Simulation summary

Compound  Symmetry  Theory  Remark  Total energy with respect to the face-centered cubic phase [meV atom⁻¹]
Kr  Im-3m, no. 229  LDA  doubtful: it includes the strain energy of another functional's geometry  5.13
Xe  Im-3m, no. 229  HISS+SOC  doubtful: it includes the strain energy of another functional's geometry  2.69
bcc Ar  Im-3m  WC  doubtful: it includes the strain energy of another functional's geometry  2.02